Task: estimate the transition-state theory on r2SCAN+rVV10 (no better than guessing on published processes) result for the initial uptake of tricarbonyl(trimethylenemethane)ruthenium after the inhibitor butanethiol (100 Pa; a layer with a one-molecule gap in each cell wherever it stays) on bare TiN(100) versus amorphous SiO2 with 4.1 OH per nm² (precursor at 10 Pa) (remark: this method missed its lab check on sticking probabilities; first steps on ideal surfaces, not a film's selectivity; one patch of a glass that a learned potential made; the reference surface relaxed to a lower form; the slab has a lower form; this approach missed its lab check on selectivity; uptake on TiN(100) is rough).
Answer: lg of the uptake rate on TiN(100) relative to that on SiO2, at 150 °C -25.1